Computed values

According to WC, a (001)-oriented ordered Zr₀.₅Ti₀.₅O₂ surface [P2/c, no. 13] (t_film = 7.6 Å) has an IP of 5.88 eV.
According to PBE+D3, a nanosheet of Cd₄I₃Br₃Cl₂ (remark: doubtful) has a CBM depth below vacuum of 3.76 eV.
At the DFT-PBEsol level, ordered Ge₁.₅Si₁.₅N₄ [P6̄, no. 174] shows an a-axis length of 7.832 Å and a lattice parameter c of 2.993 Å.
At the LDA+U level, VTaTi₂O₈ [P1, no. 1] shows a largest atomic spin magnetic moment of 1.797 μB.
According to PW91, a (112̄0)-oriented AlGa₂P₃ surface [P3m1, no. 156] (t_film = 5.7 Å) (remark: doubtful: it includes the strain energy of another functional's geometry) has a specific surface energy of 0.85 J m⁻².
At the HSE06@PBE level, a (110)-oriented MoHfN₂O₂ surface [C2/m, no. 12] (t_film = 3.7 Å) shows an IP of 6.55 eV.
At the DFT-PBEsol level, a nanosheet of HfSeTe shows an a-axis length of 3.798 Å and a geometric thickness (center to center of the outermost atoms) of 3.340 Å.
According to DFT (LDA), a (110)-oriented Ti₂ZrN₃ surface [I4/mmm, no. 139] (t_film = 8.7 Å) (remark: doubtful: it includes the strain energy of another functional's geometry) has a specific surface energy of 1.69 J m⁻².